| Compound | Case | Functional | Remark | Initial-state Mo 3d core-level shift (CLS) in binding energy due to the defect for a single atom at 4.4 Å from its centre (higher in value of 2 inequivalent sites there) [eV] | Defect-induced initial-state S 2p CLS of a single atom at 4.5 Å from the centre of the defect [eV] | Defect-induced initial-state S 2p CLS of a single atom at 4.6 Å from the centre of the defect [eV] |
|---|---|---|---|---|---|---|
| amorphous SiO2 on monolayer MoS2 | S vacancy (charge +1; spin moment 1 μB; 1.5 Å into the monolayer MoS2 from the interface; nearest its centre are S at 1.0 Å, Mo at 2.3 Å and S at 2.3 Å) in a stack | PBEsol on HSE06+D3(BJ) geometries | atoms' shifts narrowly missed their lab check; one small model of the interface; includes a wider rearrangement of the stack; atoms move off their sites | 0.28 | 0.38 | 0.19 |